First-principles data

With r²SCAN+rVV10, we obtain for Na7TaAs4 (P-43m, cubic) a total magnetic moment per atom of 0.00 μ_B/atom.
Calculations on Ba2AgH4 (I4/mmm, tetragonal) with DFT-r2SCAN yield a total magnetic moment per atom of 0.00 μ_B/atom.
Calculations on Sr4Nb3O9 (Immm, orthorhombic) with r²SCAN+rVV10 (remark: the magnetic order is undecided) yield a total magnetic moment per atom of 0.00 μ_B/atom.
Calculations on TlAg2RhF6 (R3, rhombohedral) with DFT-r2SCAN yield a total magnetic moment per atom of 0.00 μ_B/atom.
Calculations on Ba2CuS2Br2 (I4/mmm, tetragonal) with r²SCAN+rVV10 yield a total magnetic moment per atom of 0.00 μ_B/atom.
With r²SCAN+rVV10, we obtain for NaAsTe2 (C2, monoclinic) a total magnetic moment per atom of 0.00 μ_B/atom.
With r²SCAN+rVV10, we obtain for Sr2SiS4 (P21, monoclinic) a total magnetic moment per atom of 0.00 μ_B/atom.
With r²SCAN+rVV10, we obtain for cubic double perovskite Rb2NaBiF6 a total magnetic moment per atom of 0.00 μ_B/atom.
Calculations on CaH (Fm-3m, cubic) with DFT-r2SCAN yield a total magnetic moment per atom of 0.00 μ_B/atom.
With r²SCAN+rVV10, we obtain for wurtzite AlSb (P63mc, hexagonal) a total magnetic moment per atom of 0.00 μ_B/atom.
With r²SCAN+rVV10, we obtain for CsScIn4Te8 (C2/m) a total magnetic moment per atom of 0.00 μ_B/atom.
Calculations on NHF6 (P3m1, trigonal) with r²SCAN+rVV10 yield a total magnetic moment per atom of 0.00 μ_B/atom.